* θ-Al2O3 (C2/m), Hf on Al's site, on the Al site with 6 O neighbours at a mean 1.93 Å, net spin 1 μB at charge 0 and 0 μB at charge -1: r2SCAN generalised configuration coordinate offset ΔQ between the 0 and -1 charge states 2.49 amu^½ Å, largest atomic displacement between the 0 and -1 charge states 0.28 angstrom
* H_i near the SiO2/GaN interface, both polar faces of GaN, 1.2 Å from interface 1 on the GaN side, Ga-polar GaN(0001)/SiO2, bound to 1 N in the +1 charge state and 1 Ga in the -1 state: HSE06 (remark: one site in one model; its depth differs with its charge; this method missed its lab check; includes rebonding) mass-weighted structural difference between the equilibrium geometries in charge states +1 and -1 12.7 amu^½ Å
* anatase titanium dioxide (I41/amd), substitutional N impurity at the O site, total magnetic moment 2 μB for q = +3 and 1 μB for q = +2, metastable configuration at q = +2: HISS (remark: one charge is never the lowest (negative U)) generalised configuration coordinate offset ΔQ between the +3 and +2 charge states 2.67 amu^½ Å, largest atomic displacement between the +3 and +2 charge states 0.34 angstrom
* AlN (aluminum nitride), substitutional Cr impurity at the Al site, overall spin moment 3 μB when the defect charge is 0, 4 μB when it is -1: r2SCAN generalised configuration coordinate offset ΔQ between the 0 and -1 charge states 1.00 amu^½ Å, largest atomic displacement between the 0 and -1 charge states 0.12 angstrom